Calculated properties

According to r2SCAN on HSE06 geometries, the nitrogen-vacancy pair (N_O–V_O) in monoclinic Ga₂O₃ (defect charge +2, S = 1/2, O positions (4 × Ga, d_avg = 2.01 Å) and (3 × Ga, d_avg = 1.87 Å), ~C1 point symmetry) has a net spin on all the Ga atoms of -0.01 electrons, a net spin on all the N atoms of 0.86 electrons and a net spin on all the O atoms of 0.15 electrons.

At the r2SCAN on HSE06 geometries level, the vacancy-hydrogen pair (V_Zn–Hᵢ) in InGaZnO₄ (space group P2/m, no. 10) (Ga/Zn row ordering, 0 charge state, spin-1/2, near-C1 symmetry) (remark: this charge is never the stable one) shows a net spin on all the Ga atoms of -0.02 electrons, a net spin on all the H atoms of 0.00 electrons, a net spin on all the In atoms of 0.00 electrons, a net spin on all the O atoms of 1.01 electrons and a net spin on all the Zn atoms of 0.01 electrons.

According to HSE06 hybrid DFT, Mn on Ga's site in wurtzite GaN (space group P63mc) (charge -1, spin 5/2, about C3v symmetry) has a net spin on all the Ga atoms of 0.11 electrons, a net spin on all the Mn atoms of 4.57 electrons and a net spin on all the N atoms of 0.32 electrons.